Simulation summary

Crystal; Symmetry; Theory; Lowest ω_opt(Γ) (< 0 if imaginary) [cm^-1]
monoclinic Pb3Si3N8; Pm; PET-OMat-S (machine-learned potential); -55.00